Compound  Space group  System  Theory  Result
Rb2VF2Cl4  C2/m  -  CHGNet 0.3.0+D3(BJ) (machine-learned potential)  volume 24.9 Å³/atom
In₂SSe₂  C2/m, No. 12  atomically thin sheet, 2 layers  rVV10  ionization energy 6.19 eV
LaOAt  -  neutral O vacancy in a sheet, 24-atom cell  r2SCAN meta-GGA  electron affinity 2.66 eV
Rb₂PoBr₆  I4/m, No. 87  neutral vacancy on the Br sublattice (VBr) (3-fold site), 36-atom cell  r2SCAN meta-GGA  net spin moment of the cell 1 μB; largest spin moment on one atom 0.375 μB